Q: What does r²SCAN give for RbYbO2 (R-3m)?
A: The electron mass (in the ab plane) is 10 m_e and the electron mass (along c) is 44 m_e.

Q: What does r²SCAN+SOC give for Hg2SICl (C2/m)?
A: The valence spin splitting is 0.00 meV, the valence spin splitting coefficient α is 0.00 eV Å, the conduction spin splitting is 0.00 meV and the conduction spin splitting coefficient α is 0.00 eV Å.